First-principles data

a free-standing (001) film of 6 cation layers cut from polar orthorhombic (Pca21) HfO2, polar axis c, with 1 × (O replaced by 2 Cl) on each face per 26 Å² cell, faces named by its polarization as cut | r²SCAN on r²SCAN+rVV10 geometries (remark: not checked against measurements) | energy of the crystal that it was cut from relative to the bulk monoclinic (P21/c) phase: 61.7 meV per cation
a free-standing (100) film of 8 cation layers cut from polar orthorhombic (Pca21) ZrO2, polar axis c, in-plane lattice relaxed, with areas as cut, bare | PBEsol on r²SCAN+rVV10 geometries (remark: not checked against measurements) | energy of the crystal that it was cut from relative to the bulk monoclinic (P21/c) phase: 52.3 meV per cation